{"compound": "Ba3OSb", "space_group": "#221", "method": "r2SCAN+rVV10", "incompressibility [GPa]": 46}